{"formula": "GaGeSiV9", "sg": "Pmm2, no. 25", "xc": "DFT (r2SCAN)", "states at the Fermi level per eV per atom of its element (V 3d)": 1.32, "states at the Fermi level per eV per atom of its element (Ga 4s)": 0.017, "states at the Fermi level per eV per atom of its element (Ga 4p)": 0.29, "states at the Fermi level per eV per atom of its element (Ge 4s)": 0.017, "states at the Fermi level per eV per atom of its element (Ge 4p)": 0.19, "states at the Fermi level per eV per atom of its element (Si 3p)": 0.17}
{"formula": "Hf5N5O2", "sg": "C2/m, no. 12", "xc": "DFT (r2SCAN)", "reflectance (450 nm) [%]": 22, "reflectance (550 nm) [%]": 20, "reflectance (633 nm) [%]": 20, "reflectance (650 nm) [%]": 20}
{"formula": "K3NpPu3S8", "sg": "R-3m, no. 166", "xc": "r²SCAN+rVV10", "magnetic moment [μB per atom]": 1.20}
{"formula": "MnN2Sr", "sg": "P21/c, no. 14", "xc": "DFT (r2SCAN)", "largest spin moment within a sphere [μB]": 1.90, "best other order less best altermagnet [meV per magnetic atom]": -185}
{"formula": "Ga3La3O12Sc2", "sg": "Ia-3d, no. 230", "xc": "r²SCAN shifted to the HSE06 gap", "onset of direct absorption at 10 per μm [eV]": 6.68, "direct absorption at 589 nm [per μm]": 0.00, "efficiency of an ideal solar cell 0.5 μm thick by direct absorption [%]": 0.0}
{"formula": "Ni8P2Sc", "sg": "C2/m, no. 12", "xc": "DFT (r2SCAN)", "formation energy [eV per atom]": -0.51}
{"formula": "CdSiO3", "sg": "C2/c", "xc": "DFT (r2SCAN)", "nearest neighbours (Si–O) [Å]": 1.60, "nearest neighbours (Cd–O) [Å]": 2.15}
{"formula": "C3H3N7O3", "sg": "P-1", "xc": "hybrid DFT (HSE06)", "theoretical band gap [eV]": 4.25}
{"formula": "F2H5N2Sc", "sg": "P21/c, no. 14", "xc": "r²SCAN+rVV10 shifted to the HSE06 gap", "onset of direct absorption at 1 per μm [eV]": 6.88, "theoretical onset above band gap [eV]": 0.04, "onset of direct absorption at 10 per μm [eV]": 6.92, "direct absorption at 589 nm [per μm]": 0.00, "efficiency of an ideal solar cell 0.5 μm thick by direct absorption [%]": 0.0}
{"formula": "Sr3ScTa2O9", "sg": "P-3m1", "xc": "DFT (r2SCAN)", "formation energy [eV per atom]": -3.36}
{"formula": "SrYPd2Ga2", "sg": "P-3m1", "xc": "DFT (r2SCAN)", "states at the Fermi level per eV per atom of its element (Sr 4d)": 0.38, "states at the Fermi level per eV per atom of its element (Y 4d)": 0.61, "states at the Fermi level per eV per atom of its element (Pd 4d)": 0.21, "states at the Fermi level per eV per atom of its element (Ga 4s)": 0.030, "states at the Fermi level per eV per atom of its element (Ga 4p)": 0.91}
{"formula": "Ag2RuY8", "sg": "C2/m, no. 12", "xc": "DFT (r2SCAN)", "nearest neighbours (Y–Ru) [Å]": 2.86, "nearest neighbours (Y–Ag) [Å]": 2.87}
{"formula": "Ba7CuF34Fe6", "sg": "C2/m, no. 12", "xc": "r²SCAN+U", "formation energy [eV per atom]": -3.32}
{"formula": "Ca3Cu4Ge4", "sg": "Immm", "xc": "DFT (r2SCAN)", "elastic constant (C44) [GPa]": 36.8, "elastic constant (C55) [GPa]": 35.5, "elastic constant (C66) [GPa]": 32.9}
{"formula": "Ge6MgNi6", "sg": "P6/mmm, no. 191", "xc": "DFT (r2SCAN)", "reflectance (450 nm) [%]": 40, "reflectance (550 nm) [%]": 53, "reflectance (633 nm) [%]": 55, "reflectance (650 nm) [%]": 55}
{"formula": "N12Rb2Zn", "sg": "Pca21, no. 29", "xc": "DFT (r2SCAN)", "formation energy [eV per atom]": 0.07}
{"formula": "H5NO7Se2V", "sg": "P21/m, no. 11", "xc": "r²SCAN+U", "electrons per atom (filled shells, Se 4p)": 2.1, "band centre from the valence band top (filled shells, Se 4p) [eV]": -5.82, "electrons per atom (filled shells, O 2p)": 4.8, "band centre from the valence band top (filled shells, O 2p) [eV]": -3.75}
{"formula": "AlIn2Ni6Sn3", "sg": "Pmm2, no. 25", "xc": "DFT (r2SCAN)", "resistivity times mean free path along worst axis [×10⁻¹⁶ Ω m²]": 22.3}
{"formula": "InMn8Ta3", "sg": "P3m1, no. 156", "xc": "DFT (r2SCAN)", "magnetic moment [μB per atom]": 0.00}
{"formula": "AgAl2Au2Sr", "sg": "P-3m1, no. 164", "xc": "DFT (r2SCAN)", "field gradient Vzz (Sr) [×10²¹ V/m²]": -2.39, "field gradient's asymmetry (Sr)": 0.00, "quadrupole coupling size (Sr) [MHz]": 17.6, "highest NQR line (Sr) [MHz]": 2.94, "field gradient Vzz (Ag) [×10²¹ V/m²]": 3.18, "field gradient's asymmetry (Ag)": 0.00}
{"formula": "AuBaCoP", "sg": "P4/nmm, no. 129", "xc": "DFT (r2SCAN)", "formation energy [eV per atom]": -0.76}
{"formula": "BaLaAgSe2S", "sg": "Cmcm", "xc": "r²SCAN+rVV10", "electron density of states mass [m_e]": 0.72, "effective density of conduction states at 300 K [per cm³]": 1.5e+19, "distance to the next conduction band [eV]": 0.36, "hole mass [m_e]": 1.0, "hole density of states mass [m_e]": 1.3, "effective density of valence states at 300 K [per cm³]": 3.6e+19}
{"formula": "AgCeCl6Cs", "sg": "P-31c, no. 163", "xc": "r²SCAN+rVV10 shifted to the HSE06 gap", "refractive index at 589 nm (across c)": 2.31, "refractive index at 589 nm (along c)": 1.83}
{"formula": "SnBiAsS", "sg": "Pmm2", "xc": "hybrid DFT (HSE06)", "theoretical band gap with spin-orbit coupling [eV]": 0.00}